DFT results

According to r2SCAN+rVV10, AgI6NaSn2 (R3) has a VBM-referenced center of mass of the occupied I 5p partial DOS of -2.58 eV.